DFT results

LaLi3Te3 in R-3
functional: r2SCAN+rVV10
Bader volume averaged over Li sites: 4.1 Å³
Bader volume averaged over La sites: 23.5 Å³
Bader volume averaged over Te sites: 56.2 Å³

CoRh2Te4 in C2/m
functional: r²SCAN
Bader volume averaged over Co sites: 12.3 Å³
Bader volume averaged over Rh sites: 17.6 Å³
Bader volume averaged over Te sites: 26.7 Å³

Au2AgBaSi in P4/mmm
functional: r²SCAN
Bader volume averaged over Ba sites: 26.7 Å³
Bader volume averaged over Ag sites: 24.3 Å³
Bader volume averaged over Au sites: 29.1 Å³
Bader volume averaged over Si sites: 12.8 Å³

Nb2Ge in Pnma
functional: r²SCAN
Bader volume averaged over Nb sites: 16.2 Å³
Bader volume averaged over Ge sites: 19.0 Å³

ZnAu3Mg2Y3 in Amm2
functional: r²SCAN
Bader volume averaged over Y sites: 16.6 Å³
Bader volume averaged over Mg sites: 7.6 Å³
Bader volume averaged over Au sites: 37.5 Å³
Bader volume averaged over Zn sites: 19.5 Å³

SnZr3CN in P-3m1
functional: r²SCAN
Bader volume averaged over Zr sites: 13.5 Å³
Bader volume averaged over Sn sites: 27.8 Å³
Bader volume averaged over C sites: 14.3 Å³
Bader volume averaged over N sites: 13.0 Å³

VCrCa2O6 in P21/c
functional: r2SCAN+U
Bader volume averaged over Ca sites: 11.0 Å³
Bader volume averaged over Cr sites: 7.3 Å³
Bader volume averaged over V sites: 6.1 Å³
Bader volume averaged over O sites: 11.8 Å³

CrSbSe in P21/c
functional: r²SCAN
Bader volume averaged over Cr sites: 12.4 Å³
Bader volume averaged over Sb sites: 28.8 Å³
Bader volume averaged over Se sites: 26.4 Å³